WSe₂, Se recoil, 2H polytype, bonded to 3 W, 150-atom supercell at 0 K, r2SCAN+rVV10 lattice, recoil along [0.7 0.3 -1 0.48], 31° off a bond direction, passing 0.9 Å from the Se atom 4.6 Å ahead, single trajectory at 67.5 eV recoil
functional: RPBE on r2SCAN geometries
remark: not checked against measurements
stored energy of the relaxed damage: 6.66 eV

AlF₃, F recoil, α-AlF₃, 2-fold coordinated by Al, 176-atom supercell at 0 K, recoil along [-0.58 -0.37 0.94 1], 82° from the nearest bond direction, impact parameter 0.9 Å to the F atom 2.8 Å ahead, single trajectory at 18.8 eV recoil energy
functional: DFT (r2SCAN)
remark: not checked against measurements
stored energy of the relaxed damage: 5.33 eV

Si₂N₂O, Si recoil, sinoite-type, a > b > c, 3 N + 1 O coordinated site, 200 atoms, T = 0 K, PKA direction [-1 0.3 -0.33], 23° off the closest bond, passing 0.6 Å from the O atom 1.5 Å ahead, one run with a 32.6 eV recoil
functional: HSE06 on r2SCAN geometries
remark: not checked against measurements
stored energy of the relaxed damage: 7.41 eV

AlAs (space group F4̄3m, cubic), As recoil, single 32.6 eV recoil event in a 144-atom cell at 0 K, 4-fold Al coordination, launched ~3° from [110] and 33° from the vector to a bonded neighbour, initial line of flight passing 0.2 Å from the As atom 4.0 Å ahead
functional: RPBE on r2SCAN geometries
remark: not checked against measurements
stored energy of the relaxed damage: 5.06 eV

InGaZnO₄, O recoil, layered Ga/Zn-ordered structure (b < a < c), 1 Ga + 3 In bonded neighbours, 182-atom box, T = 0 K, kick tilted about 3° from [100], 62° off the nearest bond direction, miss distance 0.9 Å to the In atom 3.9 Å ahead, single 14.3 eV run
functional: RPBE on r2SCAN geometries
remark: not checked against measurements; may depend on the k-points and the cell's size
stored energy of the relaxed damage: 5.88 eV

HfO₂, O recoil, baddeleyite, monoclinic, a < b < c, β = 99°, PKA with 3 Hf nearest bonded neighbours, 192 atoms, 0 K, PKA [-0.48 0.21 1], angle to a bonded-neighbour direction 46°, impact parameter 1.1 Å relative to the O atom 2.5 Å ahead, E_R = 88.7 eV, single trajectory
functional: RPBE on r2SCAN geometries
remark: not checked against measurements
stored energy of the relaxed damage: 4.94 eV